First-principles data

According to PBE, KLiBr3 (R-3c) has a density of states within about 0.2 eV of the Fermi level of 1.107 states/eV per atom.